First-principles data

Crystal & Symmetry & System & Theory & Remark & Result \\
\hline
PbSiO$_3$ & Pm$\bar{3}$m, no. 221 & (001)-plane biaxial strain: -4.5% & PET-OMat-S (machine-learned potential) & - & E$_{strain}$ 36.54 meV/atom; average in-plane stress (tensile positive) -13.09 GPa \\
Mn$_5$Ge & P$\bar{3}$m1, no. 164 & - & DFT (LDA) & - & DOS near E$_F$ (about ±0.2 eV) 1.295 states/eV per atom; spin polarisation in the vicinity of the Fermi level 30.19 %; maximum atom-resolved spin moment 0.645 μ_B \\
GaGeSb & P$\bar{3}$m1, no. 164 & - & r2SCAN+SOC & - & E$_{form}$ -0.1 eV per atom \\
TiNb$_2$ & P6$_3$/mmc, no. 194 & - & HISS & - & calculated band gap 0.0 eV \\
ScHf3Nb2 & P-62m & - & DFT-PBEsol & - & DOS near E$_F$ (about ±0.2 eV) 1.200 states/eV per atom; direction-averaged ω$_p$ 2.748 eV; basal-plane Drude plasma energy ħω_p 2.772 eV; unscreened plasma frequency along c 2.700 eV; product of resistivity and electron mean free path, averaged over directions 15.35 10⁻¹⁶ Ω m²; in-plane ρλ product 15.59 10⁻¹⁶ Ω m² \\
NaLiZrSe$_3$ & C2/m, no. 12 & (001)-plane biaxial strain: -0.8% & DFT-PBEsol & - & cell volume per atom 22 Å³/atom \\
BaRh$_2$GeAs & I4mm, no. 107 & (001)-plane biaxial strain: -1.5% & DFT-PBEsol & - & DOS near E$_F$ (about ±0.2 eV) 0.430 states/eV per atom; E$_{strain}$ 4.557 meV/atom; average in-plane stress (tensile positive) -2.418 GPa \\
Ba$_2$Nb$_2$O$_7$ & C2/m, no. 12 & uniaxially strained by -1.5% along [010] & DD-RSH-CAM & - & calculated minimum direct band gap 7.709 eV \\
Ca$_2$RhPt$_3$ & R$\bar{3}$m, no. 166 & shear strain of +2.25% between the [1$\bar{1}$00] and [0001] directions & DFT-PBEsol & - & DOS near E$_F$ (about ±0.2 eV) 0.410 states/eV per atom; E$_{strain}$ 1.927 meV/atom; shear stress σ$_s$ 1.521 GPa \\
LiScPtSi & F$\bar{4}$3m, no. 216 & (001)-plane biaxial strain: +2% & DFT-PBEsol & - & E$_{strain}$ 6.000 meV/atom; average in-plane stress (tensile positive) 3.454 GPa \\
Mg2CdZnTe3Se & Pmm2 & - & hybrid DFT (HSE06) & - & average electron effective mass 0.16 m₀ \\
TaNbW2Mo8 & P-1 & -1.2% biaxial strain in the (100) plane & DFT (r2SCAN) & - & cell volume per atom 16 Å³/atom \\
Mo$_2$Ru$_2$CN & Pm, no. 6 & - & HISS & - & DOS near E$_F$ (about ±0.2 eV) 0.250 states/eV per atom \\
Sr2Ir2InSi & P4mm & - & DFT-PBEsol & - & in-plane ρλ product 22.58 10⁻¹⁶ Ω m²; ρλ along the c-axis 21.33 10⁻¹⁶ Ω m²; Poisson's ratio (Voigt–Reuss–Hill average) 0.217; aggregate compressional wave velocity V$_P$ 3.553 km/s; polycrystalline shear wave velocity 2.136 km/s; θ$_D$ from the mean sound velocity 245.1 K \\
MgNiSi & P4/nmm, no. 129 & - & M06-SX & - & calculated band gap 0.0 eV \\
Ti$_6$PtAs$_2$ & P$\bar{6}$2m, no. 189 & - & DFT (r2SCAN) & - & E$_{form}$ -0.9 eV per atom \\
Zn4AgLiAu6 & I4/mmm & - & PET-OMAD-S (machine-learned potential) & doubtful: it relaxed to a cell whose proportions differ from the given one's by over 8% & polycrystalline shear wave velocity 1.284 km/s; θ$_D$ from the mean sound velocity 173.8 K \\
Ag$_8$Ga & I4/mmm, no. 139 & - & GFN1-xTB (tight binding) & without LO-TO splitting & highest phonon wavenumber at q = 0 (without LO–TO splitting) 150 cm-1 \\
K$_2$PtSe$_2$ & Cmc2$_1$, no. 36 & constrained to the K$_2$PtS$_2$ lattice & DFT (r2SCAN) & - & mean nearest-neighbour (NN) spacing 2.731 Å; ⟨d$_{NN}$⟩ (Se site, 2-fold coordination) 2.455 Å \\
TaV2W3C3 & P3m1 & - & DFT-PBEsol & - & lowest zone-centre optic mode frequency (negative when imaginary) 58.07 cm-1; basal-plane ρ$_e$-ph at room temperature 14.01 uOhm cm; phonon resistivity ρ$_{ph}$ parallel to c at room temperature 15.41 uOhm cm; electron-phonon mass enhancement parameter λ 0.321; mean free path of electrons at room temperature 8.197 nm \\
Sc3VO4Br4 & Fmm2 & at 3 GPa & r2SCAN+D3(BJ)-ATM & - & maximum atom-resolved spin moment 1.628 μ_B \\
MgAg$_2$GeSe$_4$ & I$\bar{4}$, no. 82 & uniaxially strained by +0.8% along [100] & DFT-PBEsol & - & lowest zone-centre optic mode frequency (negative when imaginary) 18.65 cm-1 \\
HgAl$_4$As$_4$S & R3m, no. 160 & - & r2SCAN+D3(BJ) & - & direction-averaged hole mass m$_h$ (harmonic mean) 0.272 m₀ \\
Cs$_2$NbOCl$_5$ & I4mm, no. 107 & - & TM & - & calculated band gap 2.1 eV \\
MgCd$_2$TeSe$_2$ & C2/m, no. 12 & - & PET-MAD-S 1.6 (machine-learned potential) & - & largest normal-mode wavenumber at the simulation cell's Brillouin-zone center 232.3 cm-1 \\
Rb2YScS4 & P-3m1 & - & PET-OMat-S (machine-learned potential) & - & elastic stiffness coefficient c$_{44}$ 24.55 GPa; Poisson's ratio (Voigt–Reuss–Hill average) 0.250; aggregate compressional wave velocity V$_P$ 4.836 km/s; polycrystalline shear wave velocity 2.793 km/s; θ$_D$ from the mean sound velocity 311.0 K \\
KScS$_2$ & R$\bar{3}$m, no. 166 & - & MS1 & - & calculated band gap 2.4 eV \\
Hf$_4$Zr$_2$TiCrN$_4$ & Imm2, no. 44 & - & DFT (r2SCAN) & - & cell volume per atom 15 Å³/atom \\
IrAgCs2Cl6 & Fm-3m & - & DFT (r2SCAN) & doubtful: two programs disagree under PBEsol & direction-averaged hole mass m$_h$ (harmonic mean) 2.651 m₀ \\
WZr$_2$TiN$_4$ & Pmm2, no. 25 & - & hybrid DFT (HSE06) & - & E$_{form}$ -1.3 eV per atom \\
Ca$_2$TaN$_3$ & C2/c, no. 15 & - & hybrid DFT (HSE06) & - & lowest zone-centre optic mode frequency (negative when imaginary) 96.55 cm-1 \\
SrAg$_3$Ga$_2$ & P6/mmm, no. 191 & - & MS1 & - & E$_{form}$ -0.3 eV per atom \\